First-principles data

Compound  Space group  System  Method  Remark  Result
K4SeSO6  P3m1  -  evGW0@PBEsol  -  theoretical band gap Eg 7.41 eV
PtCo2Al  I-4m2  -  EAM (force field)  -  lowest Γ-point phonon frequency excluding acoustic modes (imaginary reported as negative) 135.8 cm⁻¹
rhombohedral Na₂LiWO₃F₃  R3, No. 146  -  HSE06 hybrid DFT  doubtful: the cell and its end members may not have kept one structure  enthalpy of mixing ΔH_mix from the R3 end members Na₃WO₃F₃ and Li₃WO₃F₃ 7.280 meV atom⁻¹
SrHfPt2  Cmmm  -  HSE06 hybrid DFT  -  average DOS within approximately ±0.4 eV of the Fermi level 0.450 states/eV per atom
B6C  R-3m  -  vdW-DF-C09  -  formation energy from the elements -0.01 eV per atom
VPt  P4/mmm  +2% uniaxial strain along [001], other dimensions held  r2SCAN meta-GGA  without LO-TO splitting  top zone-centre optical mode 211 cm⁻¹
In3AlP4  R3m  on the lattice of In3AlAs4  PET-MAD-S 1.6 (machine-learned potential)  without LO-TO splitting  top zone-centre optical mode 398 cm⁻¹
Ag2O3  Fdd2  -1.5% uniaxial strain along [001]  DD-RSH-CAM+SOC  -  theoretical smallest direct gap 2.414 eV
tetragonal Cu₂CoI₄  I4̄2m, No. 121  -  DFT (PBEsol)  -  magnetization M 0.00 μB/atom
LaCu2Au  P4/mmm  -  HSE06 hybrid DFT  -  Debye temperature from elastic constants 125.7 K
orthorhombic Ga₂BiSbO₈  Cmmm, No. 65  -  revPBE0  -  theoretical band gap Eg 2.37 eV
orthorhombic Ta₇Mo  Cmmm, No. 65  -2.4% biaxial strain parallel to (010)  r2SCAN meta-GGA  -  average DOS within approximately ±0.2 eV of the Fermi level 1.135 states/eV per atom; strain energy 18.85 meV atom⁻¹; mean in-plane stress σ∥ (positive = tensile) -7.297 GPa
Sc2SbTe  P4/mmm  -  WC  without LO-TO splitting  top zone-centre optical mode 214 cm⁻¹
hexagonal Al₂CN₂O₂  P6₃/mmc, No. 194  -  SevenNet-l3i5 (machine-learned potential)  -  volume 10.1 Å³ per atom
cubic Ag₃PSe₄  P4̄3m, No. 215  -  SevenNet-l3i5 (machine-learned potential)  -  VRH shear modulus G 9.49 GPa; isotropic Young's modulus in the Voigt–Reuss–Hill (VRH) scheme 26.41 GPa; stiffness matrix element C11 50.33 GPa; stiffness matrix element C12 35.30 GPa; stiffness matrix element C44 11.10 GPa; νH 0.391
tetragonal AgZn₂InSe₄  I4̄2m, No. 121  -  PET-MAD-S 1.6 (machine-learned potential)  -  formation energy from the elements -0.68 eV per atom
NbCoPd  Imm2  -  r²SCAN+rVV10  -  formation energy from the elements -0.09 eV per atom
monoclinic AlGa₃TiO₈  Cm, No. 8  at p = 15 GPa  r2SCAN meta-GGA  -  unit-cell edge length a 11.34 angstrom; unit-cell parameter b 2.950 angstrom; unit cell dimension c 9.375 angstrom; theoretical density 5.322 g cm⁻³; nearest-neighbor distance averaged over all atoms 1.827 angstrom; minimum first-shell coordination distance d_min of Ti 1.856 angstrom
Ta2CoAl3  R-3m  -  MACE-MPA-0 (machine-learned potential)  without LO-TO splitting  top zone-centre optical mode 456 cm⁻¹
rhombohedral CaAl₂B₂O₇  R32, No. 155  at p = 8 GPa  HSEsol  -  theoretical band gap Eg 6.64 eV
Ru2Ga3  I4/mmm  -  HSE06 hybrid DFT  -  formation energy from the elements -0.48 eV per atom
tetragonal Ti₆Ru₂ZnCd₃  I4mm, No. 107  -  AM05  -  average DOS within approximately ±0.4 eV of the Fermi level 0.882 states/eV per atom
monoclinic Cs₂BaCd₂O₄  C2/m, No. 12  -  MS1  -  volume 23.2 Å³ per atom
trigonal silver fulminate (AgNCO)  -  -  r2SCAN meta-GGA  -  lowest Γ-point phonon frequency excluding acoustic modes (imaginary reported as negative) 19.56 cm⁻¹; orientationally averaged electronic relative permittivity εr,∞ 3.527; orientationally averaged refractive index in the long-wavelength limit 1.878; birefringence Δn (ne − no) 0.359